[DFT-PBEsol] intermetallic ZrAg2 (space group I4/mmm, No. 139), substitutional Ta impurity at the Zr site (Ta_Zr), 1 of 9 replaced: energy of substitution = 1.68 eV
[DFT (r2SCAN)] MoN (space group P3m1), Sn substituting for Mo, 1 in 18: energy of substitution = 3.46 eV
[DFT (LDA)] GeSb4Se7 (space group P-3m1, No. 164), substitutional Te impurity at the Se site (Te_Se) (site 3 of 4), 1 of 28 replaced (remark: doubtful: it includes the strain energy of another functional's geometry): energy of substitution = 0.32 eV
[TM] ZrMoN2 (space group R-3), Hf substituting for Zr (site 2 of 2), 1 in 12 (remark: doubtful: it includes the strain energy of another functional's geometry): energy of substitution = -0.18 eV
[DFT (r2SCAN)] ordered Sn0.3125Ge0.4375Si0.25 (space group P3m1, No. 156), substitutional Al impurity at the Sn site (Al_Sn) (next to 3 Si and 1 Sn), 1 of 15 replaced (remark: doubtful): energy of substitution = -0.22 eV
[r²SCAN+D3(BJ)-ATM] scandium indium gallium nitride ScInGaN3 (space group C2/m, No. 12), substitutional Al impurity at the Ga site (Al_Ga) (site 1 of 2), 1 of 4 replaced: energy of substitution = -2.10 eV
[DFT (r2SCAN)] antifluorite Mg2Ge (space group Fm-3m), Li substituting for Mg, 1 in 32: energy of substitution = 0.02 eV
[PET-OMat-S (machine-learned potential)] titanium selenide Ti3Se4 (space group P63/m, No. 176), substitutional Rh impurity at the Ti site (Rh_Ti), 1 of 12 replaced: energy of substitution = 2.21 eV